unmodified (-111) face of monoclinic-phase HfO2, reaction Hf* + 2 AlCl3(g) → [2 Al in Hf's place, with 2 Cl adsorbed]* + HfCl4(g) at a top Hf atom (originally bonded to 6 O), cell area 1.31 nm²; r²SCAN+rVV10 (remark: not checked against measurements); reaction energy ΔE of the surface conversion: -3.17 eV